Simulation summary

Task: estimate the r²SCAN result for the (211) surface of V (Im-3m).
Answer: surface energy 3.0 J/m²
When V (bcc, Im-3m) is measured, the mean surface energy is 2.5 J/m².

Task: estimate the GGA-PBEsol result for +1% strained 3C-SiC(111) with a mixed 2:1 H/OCH3 termination on its Si face.
Answer: reaction energy for surface grafting -0.224 eV per site